First-principles data

| Compound | Case | Functional | Remark | Transition-state level on the energy profile, with the gas-phase reactant as zero [eV] |
|---|---|---|---|---|
| dissociation of Ir(acac)(CO)2* into Ir(CO)2* and acac* on Ir(111) holding 15.5 Zn adatoms per nm² | 1.61 nm² cell, acac: acetylacetonate | RPBE//rev-vdW-DF2 | DFT didn't follow the whole path | 2.05 |
| surface reaction N2H4(ad) → NH2NH(ad) + H(ad) on ethylbenzene-modified Mo(321) (1.2 molecules nm⁻²) | 1.67 nm² cell, PhEt: ethylbenzene | optB88-vdW//rev-vdW-DF2 | the same calculation in rev-vdW-DF2 missed its lab check on clean surfaces' barriers; any barrier to entering the layer is left out | -1.14 |
| reaction Rh(acac)(cod)* → Rh(cyclo[CH2CH2CHCHCH2CHCHCH])(acac)* + H* on Rh(211) precovered with 5.6 CH3 per nm² | 1.78 nm² cell, acac: acetylacetonate, cod: 1,5-cyclooctadiene | RPBE//rev-vdW-DF2 | - | 5.28 |
| elementary step CH3OH* → CH2OH* + H* on CO-covered Ru(0001) with 5.9 preadsorbed CO per nm² | slab area 1.02 × 10⁻¹⁴ cm² per cell | rev-vdW-DF2 | this method missed its lab check on clean surfaces' barriers; any barrier to entering the layer is left out | -0.27 |